Simulation summary

Task: estimate the r2SCAN+rVV10 result for Br6KLi2Np (R3, no. 146).
Answer: calculated least direct gap 1.97 eV and calculated band gap with spin-orbit coupling 1.90 eV

Q: What does HSE06 give for HfMg3N6Ti2 (C2/m, no. 12)?
A: The calculated least direct gap is 2.41 eV, the calculated band gap with spin-orbit coupling is 1.49 eV and the calculated least direct gap with spin-orbit coupling is 2.40 eV.